| Formula | Symmetry | Case | Method | Result |
|---|---|---|---|---|
| GdGe₂Y | Amm2 | biaxially strained by -0.5% in the (100) plane | PBEsol | longest distance from Gd to its first shell of neighbours 3.181 Å; strain normal to the (100) plane 0.316 % |
| perovskite gadolinium scandium oxide | - | - | PBE | longest distance from Gd to its first shell of neighbours 2.897 Å |
| CoGdNi₄ | Cmmm | uniaxially strained by +1.5% along [100] | PBEsol | longest distance from Gd to its first shell of neighbours 3.152 Å; mean transverse strain -0.408 % |
| BaGdSi4 | Immm | -1% biaxial strain in the (010) plane | PBEsol | longest distance from Gd to its first shell of neighbours 3.075 Å; strain normal to the (010) plane 0.813 % |